## MnPt5Co6 (Cmmm)
PET-OMat-S (machine-learned potential) results
volume: 12.5 Å³ per atom

## Sc3InGaN5 (Imm2)
DFT (PBEsol) results
hole mass (harmonic mean over directions): 0.501 m_e

## FeS (iron monosulfide) (P-6m2), at the lattice parameters of TiS
LDA (VWN) results
magnetic moment: 1.35 μB per atom

## Mo8Co (I4/mmm)
DFT (PBEsol) results
remark: doubtful: two programs disagree under PBEsol
magnetic moment: 0.26 μB per atom

## GeSn8C (Cm)
PET-OMat-S (machine-learned potential) results
volume: 30.4 Å³ per atom

## Zr4PtCu (I422), ε_biax = -2% in the (100) plane
HSE06 hybrid DFT results
calculated band gap: 0.00 eV

## tetragonal scheelite BiVO4 (I41/a), -0.8% biaxial strain in the (001) plane
r²SCAN+SOC results
hole mass (harmonic mean over directions): 1.195 m_e
energy relative to the unstrained cell: 1.162 meV/atom
mean in-plane stress, positive in tension: -1.847 GPa

## Al5Cd (Pmma)
r²SCAN-L results
density of states within about 0.4 eV of the Fermi level: 0.382 states/eV per atom

## Hg3S2Se (R3m), at the lattice parameters of Cd3S2Se
r2SCAN meta-GGA results
calculated band gap: 0.00 eV

## MnFe2PdNi2 (Pmmm), at 3 GPa
DFT (PBEsol) results
lattice constant a: 2.552 Å
lattice constant b: 3.540 Å
lattice constant c: 7.608 Å
density: 9.431 g/cm³
mean distance to the nearest neighbour: 2.452 Å
shortest distance from Pd to its first shell of neighbours: 2.552 Å

## Cu5Li4 (I4/mmm)
DFT (PBEsol) results
formation energy: 0.01 eV per atom

## LaIrAg (Imma), at the lattice parameters of LaIrCu
r²SCAN+SOC results
density of states within about 0.2 eV of the Fermi level: 0.414 states/eV per atom